Computed values

When CuIn2 (space group P-3m1) (at p = 1 GPa) is calculated with RPBE, the mean atomic volume is 22 A^3/atom.
We ran GW (G0W0 from PBE) on half-Heusler HfNiSi ((001) in-plane biaxial strain of +3%) and found that its calculated Eg^dir is 1.739 eV.